Simulation summary

HSE06 predicts that Cd4HgTeSSe3 (Pm) (remark: doubtful: it includes the strain energy of another functional's geometry) has an energy relative to the composition-weighted average of Cd4HgS2Se3 and Cd4HgTe2Se3 in their R3m forms of 0.798 meV atom⁻¹.